First-principles data

* IrMn7 (#225): WC net spin moment 0.00 Bohr magnetons per atom
* Ba4Hf3RuO12 (#123): DFT-PBEsol net spin moment 0.07 Bohr magnetons per atom
* Rb2CoF6 (#225): DFT-r2SCAN net spin moment 0.56 Bohr magnetons per atom
* Co4AgRu5 (P4/mmm), -2% uniaxial strain along [100]: DFT-r2SCAN (remark: doubtful) net spin moment 0.70 Bohr magnetons per atom
* Fe5PtPdNi3 (#38): WC net spin moment 1.63 Bohr magnetons per atom
* Fe2Co5Ni5 (C2/m), -1% biaxial strain in the (010) plane: DFT-HSE06 net spin moment 1.64 Bohr magnetons per atom
* CoNi4Al5 (P3m1), at 8 GPa: MS1 net spin moment 0.20 Bohr magnetons per atom
* MnFe3Ni12 (#123): HISS net spin moment 1.47 Bohr magnetons per atom